With r²SCAN, we obtain for an O atom (bonded to 3 In; 1.68 Å from the defect) at an O vacancy holding two H (charge +2; as one H on metal and a hydroxyl; the missing O was bonded to 1 In and 2 Ga; nearest metals In at 1.8 Å, Ga at 1.8 Å, Ga at 2.7 Å, Ga at 2.9 Å and Ga at 3.5 Å) in amorphous In-Ga oxide (In:Ga = 3:1) (remark: not checked against measurements; a learned potential made the glass; without the cell's charged background, about 0.2 eV higher per unit of positive charge; with the core hole its sign may differ) a ΔEB(O 1s, initial state) with respect to the pristine-film O average of 0.17 eV and an initial-state O 1s core-level shift (CLS) from the same atom's binding energy in the pristine structure of 0.57 eV.